We ran PBE0-D3(BJ)/SMD//B3LYP-D4 on the aqueous cleavage of the Si-O bond of Si(OH)2F-OSiH3 (a cluster model of SiO2) by OH⁻ (2 further explicit waters, etchant at 1 mol/L, associative path) (remark: this method missed its lab check) and found that its overall free-energy barrier ΔG‡ (25 °C, largest climb from the reactants or any earlier minimum) is 59.3 kJ/mol and its common logarithm of the transition-state theory (TST) rate per bond per second in 1 molar etchant at 25 °C is 2.4.
We ran spin-polarized r2SCAN+rVV10 on geometries relaxed without spin on a ferroelectric Pca2_1 Hf0.5Zr0.5O2(111) film sandwiched between Ru(0001) electrodes under short-circuit conditions (6 cation planes thick, ordered alloy, hcp Ru strained to fit the film, abrupt single-domain model, polarization counted from cubic fluorite, with W in place of all the outermost cations and 1 O added for each outermost cation at its top interface, at the bottom electrode) (remark: the same calculation in r2SCAN+rVV10 missed its lab check; includes any change in the interface's bonding) and found that its ΔφBn on switching P from pointing toward the electrode to pointing away from it is -0.21 eV.
We ran harmonic transition-state theory on r2SCAN+rVV10//rev-vdW-DF2 on the reaction CHOH* → CH* + OH* on Ir(111) precovered with 7.8 CH per nm² (1.03 nm² cell) (remark: the same calculation in rev-vdW-DF2 missed its lab check on clean surfaces' barriers) and found that its base-10 logarithm of the forward reaction rate constant in s⁻¹ at 200 °C is 5.7, its base-10 logarithm of the forward reaction rate constant in s⁻¹ at 300 °C is 6.9, its base-10 logarithm of the forward reaction rate constant in s⁻¹ at 400 °C is 7.8 and its 300 °C reverse rate constant per site at unit coverages, log10(k/s⁻¹) is 5.6.
We ran r2SCAN meta-GGA on wurtzite AlN with Zn on 8.33% of the cation sites and Si on 8.33% of the cation sites (stress-free, one quasi-random Al40Zn4Si4N48 cell, single domain) (remark: the same calculation in r2SCAN+rVV10 missed its lab check) and found that its 33 component of the piezoelectric strain tensor d is 4.6 pm/V, its 31 component of the piezoelectric strain tensor d is -2.0 pm/V, its 15 component of the piezoelectric strain tensor d is -2.5 pm/V and its d33,f with in-plane substrate clamping, along c is 3.54 pm/V.
We ran transition-state theory on r2SCAN-D4//PBE0-D3(BJ) on the gas-phase reaction SiMe3Cl + HF → SiMe2FCl + CH4 (remark: not checked against measurements; the barrier from the reactants' complex may be much higher) and found that its log10(k′/s⁻¹), with k′ the pseudo-first-order rate constant at 100 Pa co-reactant and 200 °C is -10.4, its log10(k′/s⁻¹), with k′ the pseudo-first-order rate constant at 100 Pa co-reactant and 300 °C is -8.1 and its log10(k′/s⁻¹), with k′ the pseudo-first-order rate constant at 100 Pa co-reactant and 400 °C is -6.5.
When an interstitial titanium atom (Ti_i) in cubic BN (using elemental reference phases for the atomic chemical potentials) is calculated with r2SCAN with HSE06 band edges (remark: a lower state may be missing; an unsure finite-size correction; not checked against measurements), the formation energy for EF in the middle of the band gap is 15.32 eV and the lowest-formation-energy charge state at midgap is 2 e.
We ran r2SCAN meta-GGA on a-HfO2/a-InGaZn4O7 interface with a nearby oxygen vacancy (0.2 Å into the amorphous HfO2 from interface 1, total charge 0, reaction: the O vacancy + H2 → 2 H on its cations) (remark: one path at one site in one model; not checked against measurements) and found that its ΔE_rxn is -1.54 eV.
When an O atom (bonded to 1 In and 3 Zn; 2.87 Å from the defect) at an O vacancy (charge +2; the missing O was bonded to 4 In; nearest metals In at 2.2 Å, In at 2.5 Å, In at 2.6 Å, In at 2.6 Å and Zn at 2.9 Å) in amorphous ternary oxide containing indium and zinc in a mole ratio of 1 to 3 is calculated with r2SCAN meta-GGA (remark: such values missed their lab check; a learned potential made the glass), the C_Q (e²qQ/h) of ¹⁷O is -2.12 MHz and the asymmetry parameter η of the electric field gradient tensor is 0.34.